Calculated properties

With r2SCAN, we obtain for vacancy-trapped carbon in W [Pm-3n, cubic] (the lowest of the inequivalent W sites, equilibrium vacancy concentration, 1 bar each of CH4 and H2, compound formation suppressed) (remark: not checked against measurements) a log10 of the solubility in C atoms per host atom (100 °C) of -59.1, a log10 of the solubility in C atoms per host atom (400 °C) of -30.0 and a log10 of the solubility in C atoms per host atom (800 °C) of -16.3.